Calculated properties

β-Si3N4, bismuth substituting for silicon (Bi(Si)), charge -2, spin 1/2, about Cs symmetry, nucleus: N with 3 Si at 1.73 to 1.77 Å, 3.06 Å from the atom with the most spin, mean of 2 alike by r²SCAN on HSE06 geometries (remark: in a test radical the isotropic part was over 25% off the all-electron value) → isotropic ¹⁴N hfcc 7.05 MHz, ¹⁴N anisotropic hyperfine constant b (A∥ = a + 2b) 1.33 MHz
C54-TiSi2(111) slab with one Ta atom substituted at the Ti site 1.0 Å below its Si-terminated surface, axis convention a < b < c by rev-vdW-DF2 (remark: the clean surface is partly reconstructed) → d_min(Ta–Ti) 3.13 angstrom